{"formula": "a-InGaZnO4", "case": "O atom (bonded to 2 In and 3 Zn; to 1 In and 3 Zn without the defect; 3.28 Å from the defect) at interstitial H (charge -1; as a hydroxyl; nearest metals Zn at 2.4 Å, Zn at 2.5 Å, Ga at 2.5 Å, Ga at 2.5 Å and In at 2.8 Å)", "xc": "r2SCAN", "remark": "not checked against measurements; a learned potential made the glass; metals trap two of the electrons, and in HSE06 such forms are almost never as stable as charge +1; without the cell's charged background, about 0.2 eV higher per unit of positive charge; with the core hole its sign may differ", "initial-state ΔBE(O 1s) vs. the O mean in the defect-free film [eV]": -0.34, "initial-state O 1s core-level binding energy shift relative to the same atom in the defect-free structure [eV]": 0.31}
{"formula": "amorphous InGaZnO_x (In/Ga/Zn molar ratio 1/1/4)", "case": "O atom (bonded to 1 In and 3 Zn; 2.61 Å from the defect) at interstitial H (charge -1; as a hydroxyl; nearest metals Zn at 2.2 Å, Zn at 2.4 Å, Zn at 2.4 Å, Ga at 2.6 Å and In at 2.9 Å)", "xc": "r2SCAN", "remark": "not checked against measurements; a learned potential made the glass; it may ionize in a larger cell; metals trap two of the electrons, and in HSE06 such forms are almost never as stable as charge +1; without the cell's charged background, about 0.2 eV higher per unit of positive charge; with the core hole its sign may differ", "initial-state ΔBE(O 1s) vs. the O mean in the defect-free film [eV]": -0.26, "initial-state O 1s core-level binding energy shift relative to the same atom in the defect-free structure [eV]": -0.01}
{"formula": "a-In2O3", "case": "O atom (bonded to 4 In; 3.68 Å from the defect) at interstitial H (charge +1; as a hydroxyl; nearest metals In at 2.5 Å, In at 2.5 Å, In at 2.6 Å, In at 2.7 Å and In at 2.8 Å)", "xc": "r2SCAN", "remark": "not checked against measurements; a learned potential made the glass; without the cell's charged background, about 0.2 eV higher per unit of positive charge; with the core hole its sign may differ", "initial-state ΔBE(O 1s) vs. the O mean in the defect-free film [eV]": -0.18, "initial-state O 1s core-level binding energy shift relative to the same atom in the defect-free structure [eV]": 0.10}
{"formula": "amorphous InGaZnO_x (In/Ga/Zn molar ratio 2/1/1)", "case": "O atom (bonded to 3 In and 1 Ga; 3.15 Å from the defect) at an O vacancy holding one H (charge +1; as H on metal; the missing O was bonded to 2 Ga and 1 Zn; nearest metals Ga at 1.9 Å, Zn at 1.9 Å, Ga at 2.4 Å, Ga at 2.4 Å and Ga at 3.4 Å)", "xc": "r2SCAN", "remark": "not checked against measurements; a learned potential made the glass; without the cell's charged background, about 0.2 eV higher per unit of positive charge; with the core hole its sign may differ", "initial-state ΔBE(O 1s) vs. the O mean in the defect-free film [eV]": 0.49, "initial-state O 1s core-level binding energy shift relative to the same atom in the defect-free structure [eV]": 0.06}